Within MACE-MPA-0 (machine-learned potential), A-type lanthana is found to have a shear modulus (Hill average) of 33.45 GPa, a Young's modulus (Hill average) of 90.83 GPa, an elastic constant C11 of 182.7 GPa, an elastic constant C12 of 110.9 GPa, an elastic constant C13 of 71.60 GPa and an elastic constant C33 of 122.9 GPa.
A (010) film of Sr4RhAg (about 14 Å thick (on the ordered crystal's own axes), with La for the outermost Sr) was studied in vdW-DF-C09, where its density of states within about 0.2 eV of the Fermi level equals 0.808 states/eV per atom.
Within HSE, tetragonal Ti2RhPtCuAgAl2 [I-4] is found to have a calculated band gap of 0.00 eV.
A (100) film of Ta4Ga2C (about 7 Å thick (on the ordered crystal's own axes), with Nb for the outermost Ta) was studied in DFT-LDA, where its work function equals 4.48 eV.
Within r2SCAN+SOC, the (11-20) surface of SrZnGa [P63/mmc] (4.5 Å film) is found to have a work function of 3.06 eV.
Within GGA-PBEsol, the (100) face of TlSe-type InGaSe2 [I4/mcm] (8.1 Å film) is found to have a density of states within about 0.2 eV of the Fermi level of 0.173 states/eV per atom.
Within GGA-PBEsol, MnFeGe [Cmcm] is found to have a volume of 11.7 Å³ per atom.
The point defect Pt_Ag in cubic AgCu4Bi [F-43m] (1 in 4) was studied in r2SCAN+rVV10+SOC (remark: doubtful), where its density of states within about 0.4 eV of the Fermi level equals 0.269 states/eV per atom.
Within r2SCAN+SOC, the point defect v_Hf× in tetragonal HfNi9Si2 [P4/mmm] (48-atom cell) is found to have a density of states within about 0.4 eV of the Fermi level of 0.762 states/eV per atom.
Within GGA-PBEsol, the (100) face of monoclinic Hf2Ta3Si4 [P2_1/c] (12.8 Å film) (remark: doubtful: the average over energy may be far from the value at the Fermi level itself, and can even change the other way) is found to have a density of states within about 0.2 eV of the Fermi level of 0.397 states/eV per atom.
Within r²SCAN, a neutral Se-on-S antisite (next to 2 Hf and 1 Ti) in a sheet of Hf2TiS4Se2 (27-atom cell) is found to have a calculated widest gap near the Fermi level of 0.581 eV and a calculated gap between filled and empty levels of 0.581 eV.
ilmenite NiTiO3 [R-3] was studied in N12 (remark: not the ground state), where its largest spin moment on one atom equals 1.466 μB. When NiTiO3 (R-3) is measured, the ordered moment is 2.25 μB (ilmenite, for Ni).
Within r2SCAN+D3(BJ), HfNbIn [I4mm] is found to have an energy of formation of -0.10 eV per atom.
The (100) face of tetragonal La4HfAs5 [I4] (9.4 Å film) was studied in MS1, where its density of states within about 0.2 eV of the Fermi level equals 0.372 states/eV per atom.
Within GGA-PBEsol, cubic InNiBi [F-43m] is found to have a volume of 21.3 Å³ per atom.
Within HSE, ZnMn3O7 [R-3] (remark: not the ground state) is found to have a calculated widest gap near the Fermi level of 3.476 eV, a calculated gap between filled and empty levels of 3.476 eV and a largest spin moment on one atom of 2.749 μB.
The point defect Si_Sn× in hexagonal Nb4C2SiSn [P-6m2] (32-atom cell, from the pure elements) was studied in r²SCAN, where its defect formation energy equals 0.03 eV.
Within r²SCAN, rhombohedral Cs3AlGa2Bi3H3 [R3] is found to have an energy of formation of -0.36 eV per atom.
Within GGA-PBEsol, the (111) face of cubic Ca8Rh [Fm-3m] (12.7 Å film) (remark: doubtful) is found to have a density of states within about 0.2 eV of the Fermi level of 0.964 states/eV per atom.
Within r2SCAN+rVV10, trigonal BaBi2O6 [P-31m] (remark: doubtful) is found to have a hole mass (harmonic mean over directions) of 3.390 m_e.
The point defect v_N× (site 4 of 4) in tetragonal Zr8CN7 [P4/mmm] (32-atom cell) was studied in HISS, where its density of states within about 0.4 eV of the Fermi level equals 0.264 states/eV per atom.
The (110) face of cubic TiRu2Ge [Fm-3m] (10.6 Å film) was studied in WC, where its work function equals 4.43 eV.
Within TASK, tetragonal NaAcPb2S4 [I-4m2] is found to have a mean electron mass of 0.29 electron masses.
Within MACE-MPA-0 (machine-learned potential), the point defect Cl_Se (site 3 of 3) in trigonal TaPtSSe3 [P3m1] (1 in 12) (remark: doubtful: it includes the strain energy of another functional's geometry) is found to have a substitution energy of 0.06 eV.
The (001) face of orthorhombic ScGe (scandium monogermanide) [Pnma] (8.1 Å film) was studied in r2SCAN+SOC, where its surface energy equals 1.72 J/m².
The point defect Bi_Pu in trigonal Rb2PuCl6 [P-3m1] (25% Bi) was studied in PBEsol+U (remark: doubtful: the moment doesn't fit the electron count, so bands are partly filled on this k-mesh), where its net spin moment of the cell equals 12.49 μB and its largest spin moment on one atom equals 3.972 μB.
The (100) surface of PrB4 [P4/mbm] (7.1 Å film) was studied in GGA-PBEsol, where its work function equals 3.21 eV.
Within HSE, the (010) face of orthorhombic Ag2TeS2Se [Cmc2_1] (8.4 Å film) is found to have a calculated band gap of 2.23 eV.
The point defect Sb_Sn in monoclinic CdSnO3 (cadmium metastannate) [P2_1/m] (1 in 6) was studied in r²SCAN, where its lattice constant a equals 5.859 Å, its lattice constant b equals 3.263 Å, its lattice constant c equals 8.373 Å, its mean distance from the doped site to its 6 nearest neighbours equals 2.031 Å and its change in volume per atom equals 1.001 %.
Within HISS, monoclinic In5GaTeSe5 [Cm] is found to have a mean electron mass of 0.15 electron masses.
monoclinic Mo4S2Te5Se [Pm] was studied in r2SCAN+rVV10+SOC, where its mean electron mass equals 0.60 electron masses.
In2Ga3P5 [C2] was studied in DFT-LDA (remark: doubtful: it includes the strain energy of another functional's geometry), where its energy of formation equals -0.32 eV per atom.